{"compound": "near-interface O vacancy complexed with 2 H atoms at o-Hf0.5Zr0.5O2(100)/a-SiO2", "system": "at a depth of 1.9 Å in amorphous SiO2 from interface 1", "method": "HISS", "remark": "one site in one model; the passivant doesn't stay bonded at the defect; the same calculation in HSE06 missed its lab check", "(+2/0) charge transition level above the VBM of orthorhombic Hf0.5Zr0.5O2 [eV]": 4.33, "(0/-2) charge transition level above the VBM of orthorhombic Hf0.5Zr0.5O2 [eV]": 5.36}
{"compound": "O vacancy with added NH near the interface of orthorhombic Hf0.5Zr0.5O2(100) on amorphous Al2O3", "system": "at a depth of 0.0 Å in amorphous Al2O3 from interface 1", "method": "r2SCAN", "remark": "one site in one model; the passivant doesn't stay bonded at the defect; the same calculation in HSE06 missed its lab check", "(+2/0) charge transition level above the VBM of orthorhombic Hf0.5Zr0.5O2 [eV]": 1.13}